SmErCr2O8 (F222, #22) by DFT-HSE06 (remark: 4f moments left out) → sizes of the largest moments within atomic spheres (Cr) 0.79 μB